DFT results

* Mg-Rh-Cu compound Mg8RhCu2 in C2/m: r2SCAN ΔHf -0.12 eV atom⁻¹
* potassium cobalt arsenide KCo2As2 in I4/mmm: r2SCAN Vzz at the K nucleus -1.42 ×10²¹ V/m², K quadrupolar asymmetry parameter ηQ 0.00, abs(CQ) for K 2.07 MHz, max. NQR freq. (K) 1.03 MHz, Vzz at the Co nucleus -1.06 ×10²¹ V/m², Co quadrupolar asymmetry parameter ηQ 0.00